Simulation summary

Formula; System; Method; Remark; Result
free pair of neutral magnesium and selenium atoms; lowest electronic state found, spin-unrestricted; scalar-relativistic r2SCAN; -; "total spin squared ⟨S²⟩ at an interatomic distance of 1.1 Å 0.00; total spin squared ⟨S²⟩ at an interatomic distance of 1.2 Å 0.00; total spin squared ⟨S²⟩ at an interatomic distance of 1.3 Å 0.00; total spin squared ⟨S²⟩ at an interatomic distance of 1.4 Å 0.00; total spin squared ⟨S²⟩ at an interatomic distance of 1.5 Å 0.00; total spin squared ⟨S²⟩ at an interatomic distance of 1.6 Å 0.00"
nitrogen vacancy near the interface of silicon (001) with Si₂N₂O; 0.4 Å into the amorphous Si2N2O from interface 1, total charge +1, reaction: among the atoms of the N vacancy + H2, a step that breaks Si-Si and H-H and forms Si-H, Si-H and Si-H; DFT-r2SCAN; "one path at one site in one model; a more direct path may be much lower; the H2 is bound to the site; the start is hardly a minimum; not checked against measurements"; barrier for the forward reaction 0.00 eV
c-indium oxide; Sb at the In position, on the 8a site with 6 O neighbours at a mean 2.18 Å; DD-RSH-CAM; -; "d_NN(Sb–O) at q = +2 1.99 angstrom; Sb displacement from the ideal lattice site, charge state +2 0.01 angstrom"
a-SiO₂ with one OH per six Si and one extra Mg atom; charge +2, Fermi level at mid-gap, mean over cells' lowest sites; DD-PBE0 on r2SCAN geometries; "not checked against measurements; the glass is a bond-switching model"; solution energy relative to an isolated Mg atom -3.92 eV
SiF₃/W(110); -; rev-vdW-DF2; -; "d(F_ads–W_surf), shortest 2.42 angstrom; d(Si_ads–W_surf), shortest 2.49 angstrom; d_max(F-Si) within the adsorbate 1.68 angstrom"
clean Si(100)-p(2×2) asymmetric-dimer surface after addition of 13.5 F/nm²; one impact of a neutral 50 eV Ar atom, incident at 75° from the normal, on a line that passes 1.42 Å from F 0.9 Å above the top and 1.69 Å from F 0.3 Å above the top, slab at 0 K, depths below the host's highest atom, negative above it; r2SCAN molecular dynamics; one trajectory, not a mean; r(projectile–nearest atom) at t = 149.1 fs 3.44 angstrom
one Pt atom on suspended single-layer 1H-MoSe₂ with two vertically aligned Se vacancies, one per face; -; r2SCAN+rVV10; "not checked against measurements; the top is a crossing of two electronic states; leaving the opening costs more"; permeation barrier across the sheet, referenced to the landing site 1.35 eV
CH₃CH(CH₃)OH/Co(0001); -; rev-vdW-DF2; -; "adsorption zero-point energy difference, adsorbed minus free state 0.02 eV; net charge of the adsorbed species by Bader analysis -0.01 e; ΔΦ upon adsorption (1 adsorbate per 0.85 nm²) -1.07 eV; maximum harmonic vibrational wavenumber of the adsorbate 3523 cm-1"